DFT results

rev-vdW-DF2 predicts that the band of the Si-O stretch of OH bonded to Si (mixed with the bend of OH bonded to Si; motion of the slab's own bonds; 8 modes per cell) at the reacting site before the step O-H* + HfBr4 → O-HfBr3* + HBr on SiO$_2$(101) (α-cristobalite, 4.9 single silanols/nm²) (slab model with a cell area of 1.6 nm²) (remark: such values missed their lab check in r2SCAN+rVV10) has a harmonic freq. (intensity-weighted avg.) of 899 1/cm.